Calculated properties

compound, symmetry, case, functional, work function Φ [eV]
Ca2Ir(100) surface, #140, -, DFT-r2SCAN, 2.54
CaPt5(11-20) surface, #191, -, DFT-r2SCAN, 4.69
FeGe3La(100) surface, #107, -, DFT-r2SCAN, 3.74
In3MgZr2(131) surface, #65, -, DFT-r2SCAN, 4.15
Cu2PrPt3(21-32) surface, #191, -, DFT-r2SCAN, 4.25
Mg4NiRh(10-12) surface, #180, without spin polarization, r2SCAN+rVV10, 3.85
Au9In2La3(123) surface, #71, -, DFT-r2SCAN, 3.76
V6IrSi, Pm-3, (321) surface, DFT-r2SCAN, 4.03